First-principles data

Formula & Space group & Functional & Remark & Result \\
\hline
Fe$_4$GaKO$_8$ & P3 & r2SCAN & - & largest atomic magnetic moment 3.90 μ_B; spontaneous magnetization 0.00 T; energy change from FM to the most stable non-FM ordering -367 meV per magnetic atom \\
CaEuO$_6$Si$_2$ & Fm$\bar{3}$m & r2SCAN & - & largest atomic magnetic moment 6.74 μ_B; spontaneous magnetization 0.85 T; modulus of the electron spin polarization P(E$_F$) 91 %; energy change from FM to the most stable non-FM ordering 4 meV per magnetic atom \\
FeNi5 & P6322 & r2SCAN & - & largest atomic magnetic moment 3.11 μ_B; spontaneous magnetization 1.18 T; modulus of the electron spin polarization P(E$_F$) 63 %; energy change from FM to the most stable non-FM ordering 50.2 meV per magnetic atom \\
CsCuFeF6 & P21 & r2SCAN+rVV10 & - & largest atomic magnetic moment 3.95 μ_B; spontaneous magnetization 0.00 T; energy change from FM to the most stable non-FM ordering -45 meV per magnetic atom \\
Hf2FeBe3 & P63/mmc & r2SCAN & - & largest atomic magnetic moment 2.04 μ_B; spontaneous magnetization 0.00 T; modulus of the electron spin polarization P(E$_F$) 0.0 %; energy change from FM to the most stable non-FM ordering -1 meV per magnetic atom \\
MnNbS$_3$ & R32 & HSE06+D3 & - & largest atomic magnetic moment 4.24 μ_B; spontaneous magnetization 0.00 T; energy change from FM to the most stable non-FM ordering -105 meV per magnetic atom \\
GaNi$_9$ & Amm2 & PBE & - & largest atomic magnetic moment 0.62 μ_B; spontaneous magnetization 0.44 T; modulus of the electron spin polarization P(E$_F$) 77 %; energy change from FM to the most stable non-FM ordering 25 meV per magnetic atom \\
MgO$_3$V & Pnma & r2SCAN & - & largest atomic magnetic moment 0.71 μ_B; spontaneous magnetization 0.20 T; energy change from FM to the most stable non-FM ordering 1 meV per magnetic atom \\
Ti3FeOs4 & Im-3m & r2SCAN & - & largest atomic magnetic moment 3.21 μ_B; spontaneous magnetization 0.00 T; modulus of the electron spin polarization P(E$_F$) 0.0 %; energy change from FM to the most stable non-FM ordering -68 meV per magnetic atom \\
CuBrCl & Cmc21 & r2SCAN+D4 & - & largest atomic magnetic moment 0.52 μ_B; spontaneous magnetization 0.00 T; energy change from FM to the most stable non-FM ordering -19 meV per magnetic atom \\
MoO$_6$Pr$_2$Sc & P2$_1$/c & r2SCAN & 4f moments left out & largest atomic magnetic moment 1.61 μ_B; spontaneous magnetization 0.00 T; energy change from FM to the most stable non-FM ordering -13 meV per magnetic atom \\
Cl$_4$CrMn & P2$_1$2$_1$2 & r2SCAN+U & - & largest atomic magnetic moment 4.45 μ_B; spontaneous magnetization 0.00 T; energy change from FM to the most stable non-FM ordering -16.7 meV per magnetic atom \\
CoN$_3$Sr$_3$ & P6$_3$/m & PBEsol & the magnetic order is undecided & largest atomic magnetic moment 0.68 μ_B; spontaneous magnetization 0.12 T; modulus of the electron spin polarization P(E$_F$) 57 %; energy change from FM to the most stable non-FM ordering 3 meV per magnetic atom \\
Zr6Ti7B16 & Immm & r2SCAN & - & largest atomic magnetic moment 0.13 μ_B; spontaneous magnetization 0.03 T; modulus of the electron spin polarization P(E$_F$) 12 %; energy change from FM to the most stable non-FM ordering 5 meV per magnetic atom \\
FeRbTe$_2$ & I$\bar{4}$m2 & r2SCAN+rVV10 & - & largest atomic magnetic moment 3.42 μ_B; spontaneous magnetization 0.00 T; energy change from FM to the most stable non-FM ordering -377 meV per magnetic atom \\
CaFe$_2$S$_4$ & Cccm & r2SCAN & - & largest atomic magnetic moment 3.32 μ_B; spontaneous magnetization 0.00 T; energy change from FM to the most stable non-FM ordering -517 meV per magnetic atom \\